{"compound": "beta-Si3N4", "system": "complex formed by Hf replacing Si and C replacing Si, charge -3, spin 1/2, about C1 symmetry, nucleus: C with 2 N at 1.38 to 1.42 Å and 1 Si at 1.93 Å, part of the defect and with the most spin", "method": "DD-PBE0 on HSE06 geometries", "isotropic ¹³C hyperfine coupling a [MHz]": 77.5, "axial ¹³C hyperfine coupling b (A∥ = a + 2b) [MHz]": 54.9, "net spin on the atom (in its Voronoi cell) [electrons]": 0.521}